Crystal & System & Method & Remark & Result \\
\hline
amorphous InGaZnO$_{4}$ surface at a coverage of 6.9 OH per nm² & C atom (bonded to 3 H and Si; one of 3 alike) of intact adsorbed SiMe3Cl, coverage 0.86 per nm² & r²SCAN+rVV10 & one small patch, and a learned potential made the glass; the surface is metastable, as it has a lower form; partly dissociated, with a bond stretched by over 18%; at best metastable, as a reacted form is lower & r(C-H) 1.09 angstrom; r(C-Si) 1.87 angstrom; Δz above the uppermost heavy atom of the adsorbate-free surface 0.9 angstrom \\
O vacancy near the amorphous SiO$_{2}$/amorphous InGaZnO$_{4}$ interface (model 2) & 0.5 Å into the amorphous InGaZnO4 from interface 1, total charge +2, reaction: H in the O vacancy + H on a nearby anion → the vacancy + H2 & HSE06 + transition-state theory with a kT/h prefactor & one path at one site in one model; an end point may not be fully relaxed; not checked against measurements & log10 of the ZPE-corrected reverse rate constant in s⁻¹ at 125 °C 2.5; log10 of the ZPE-corrected reverse rate constant in s⁻¹ at 400 °C 7.0 \\
hydrogen transfer from adsorbed SiH$_{2}$N(C(CH$_{3}$)(NCH$_{3}$))(CH$_{3}$) to the Ir(111) surface leaving adsorbed SiHN(C(CH$_{3}$)(NCH$_{3}$))(CH$_{3}$) & - & r²SCAN+rVV10//rev-vdW-DF2 & not checked against measurements & reaction energy at infinite separation of the adsorbed species -0.96 eV \\
elementary step H$_{2}$* + O* ⟶ OH* + H* on O-precovered Mo(110) at 10.7 O per nm² & 1.12 nm² cell & harmonic transition-state theory on optB88-vdW//rev-vdW-DF2 & the same calculation in rev-vdW-DF2 missed its lab check on clean surfaces' barriers; the layer rearranges into a lower form than its reference; the layer has a lower arrangement that the search missed; the layer rearranges into a higher form than its reference, and a lower one may exist & log₁₀(k_−1/s⁻¹), reverse step, per site with θ = 1 for each reacting adsorbate, T = 300 °C 0.4 \\
eta2-CuAl & - & DFT-PBEsol & not checked against measurements & ρ·λ figure of merit along a (xx, constant mean free path) 14.6 ×10⁻¹⁶ Ω m²; ρλ product (constant mean free path), yy, along b 10.8 ×10⁻¹⁶ Ω m²; ρ·λ along zz, constant mean free path 11.9 ×10⁻¹⁶ Ω m²; ρ·λ figure of merit, xz component (constant mean free path) 1.88 ×10⁻¹⁶ Ω m²; direction-averaged ρ₀λ product (constant mean free path approximation) 12.0 ×10⁻¹⁶ Ω m² \\
H-elimination step cyclo[C(CHCH$_{2}$)CCHCHCH]* → cyclo[C(CHCH$_{2}$)CCCHCH]* + H* on an Ru(10$\bar{1}$5) slab & - & optB88-vdW//rev-vdW-DF2 & the same calculation in rev-vdW-DF2 missed its lab check & E$_{TS}$ − E$_{IS}$, with the adsorbed reactant as initial state 0.73 eV \\
vacant O site in amorphous In–Ga oxide (In:Ga = 3:1) & 180-atom sample no. 1 & HSE06 (relaxed in HSE06) + transition-state theory with r²SCAN prefactors & a learned potential made the glass; not checked against measurements & log₁₀(D / cm² s⁻¹) in charge state +2 at 100 °C -19.8; log₁₀(D / cm² s⁻¹) in charge state +2 at 200 °C -16.1; log₁₀(D / cm² s⁻¹) in charge state +2 at 300 °C -13.6; log₁₀(D / cm² s⁻¹) in charge state +2 at 400 °C -11.9 \\
amorphous HfO2 with 6.7 OH per nm² & O atom (in Cl2HHfO; bonded to H and Hf, and to Hf of the surface; accepting an H bond from O) of the adsorbed product of the step O-HfCl3* + H2O → O-HfCl2(OH)* + HCl (earlier: HfCl4 binds at O-H and loses Cl as HCl), coverage 0.84 per nm² & HSE06 ΔSCF on r²SCAN+rVV10 geometries & not checked against measurements; one small patch, and a learned potential made the glass; the product may have lower forms & O 1s binding energy shift relative to O bonded to 2 H in gas-phase H$_{2}$O -3.40 eV \\
free pair of neutral chlorine and vanadium atoms & lowest electronic state found, relative to the separate atoms & scalar-relativistic ωB97M-V & not checked against measurements & V(r = 1.1 Å) 46.12 eV; V(r = 1.2 Å) 29.38 eV; V(r = 1.3 Å) 18.10 eV; V(r = 1.4 Å) 10.46 eV; V(r = 1.5 Å) 5.246 eV; V(r = 1.6 Å) 1.737 eV \\
non-crystalline In–Ga–Zn oxide with [In]:[Ga]:[Zn] = 2:1:3 & O atom (bonded to 4 In; 2.52 Å from the defect) at an O vacancy (charge 0; the missing O was bonded to 2 In, 1 Ga and 1 Zn; nearest metals Ga at 1.7 Å, In at 2.1 Å, In at 2.4 Å, Zn at 2.7 Å and Zn at 2.9 Å) & DFT-r2SCAN & such values missed their lab check; a learned potential made the glass; it may ionize in a larger cell & ¹⁷O C_Q -3.26 MHz; asymmetry η$_{Q}$ of the quadrupole coupling tensor 0.46 \\
α-cristobalite SiO$_{2}$(101) with 4.9 Q³ silanols/nm² & surface O atom (bonded to Si, and to Zr of the adsorbate; 0.3 Å below the adsorbate-free surface's top heavy atom) beside the adsorbed product of the step O-Zr(NMe2)3* + NH3 → O-Zr(NH2)(NMe2)2* + HNMe2 (earlier: Zr(NMe2)4 binds at O-H and loses NMe2 as HNMe2), coverage 0.61 per nm² & HSE06 ΔSCF on r²SCAN+rVV10 geometries & its lab check passed, but had no case like this; the product may have lower forms & binding energy E$_{b}$ of the oxygen 1s level with respect to the vacuum level of the surface without adsorbates (calibrated to one measured line) 536.27 eV; O 1s core-level shift with respect to the substrate line -1.68 eV \\
aqueous cleavage of the Si-O bond of SiF3-OSi(CH3)3 (a cluster model of a silylated oxide or low-k film) by acid hydrolysis with H3O⁺ & 3 further explicit waters, etchant at 1 mol/L, associative path & ωB97M-V/SMD//B3LYP-D4 & this method missed its lab check; no saddle was found, so a constrained structure stands in for it & electronic energy of TS1 (Si–O bond formation) relative to the isolated reactants -10.5 kJ/mol \\
non-crystalline TiO$_{2}$ & reaction Ti-O + H2 → Ti-H + H-O of one molecule with one Ti-O bond, at one 2.22 Å bond picked as typical, with the attacked Ti bonded to 6 O, and the leaving O to 4 Ti at angles of 101°, 109° and 141° to the bond & PBE0-D3(BJ) on r²SCAN+rVV10 geometries & barely checked against measurements; a learned potential made the glass; other bonds change too; probably about 0.2 eV too low, to judge by coupled cluster on molecules; the search is unsure in glasses with a metal; reducing the cations instead may be far more favourable & barrier height from the molecule's lowest-energy configuration adjacent to the bond 1.88 eV \\
pristine Al(111) & F atom (bonded to Al of the surface) of adsorbed atomic F, coverage 0.91 per nm² & RPBE ΔSCF on r²SCAN+rVV10 geometries & its lab check passed, but had no case like this & F 1s XPS peak position on a Fermi-referenced binding-energy scale calibrated with one measured line 683.83 eV \\
hydrolytic Si–N scission by the acid H$_{3}$O⁺(aq) in a Si(OH)$_{2}$F-NHSiH$_{3}$ cluster representing silicon nitride & 3 further explicit waters, etchant at 1 mol/L, associative path & ωB97M-V/C-PCM//B3LYP-D4 & this method missed its lab check; the change with temperature is unreliable; ωB97M-V's Si-N barriers are far below those from measured etch rates & log10(k$_{Eyring}$/s⁻¹) per bond at 80 °C with 1 mol/L etchant 5.7; log10(k$_{Eyring}$/s⁻¹) per bond at 160 °C with 1 mol/L etchant 5.2 \\
reaction in water of the OH⁻ anion with the silicon nitride model compound Si(NH$_{2}$)$_{2}$F-NHSiH$_{3}$ to break the Si–N bond & 1 further explicit water, etchant at 1 mol/L, associative path & r²SCAN-D4/SMD//B3LYP-D4 & this method missed its lab check; with so few waters the separated reactants lie too high, so the etchant seems too reactive & ΔG of the reactant complex vs. separated reactants (25 °C) 13.6 kJ/mol; relative Gibbs energy of TS1 (Si-O formation, 25 °C, separated reactants taken as zero) 36.5 kJ/mol; relative Gibbs energy of intermediate 1 (adduct, 25 °C, separated reactants = 0) -25.4 kJ/mol; Gibbs free energy of the second intermediate (adduct) relative to the separated reactants at 25 °C 12.2 kJ/mol; free energy of the product complex with respect to the isolated reactants at 25 °C -43.3 kJ/mol \\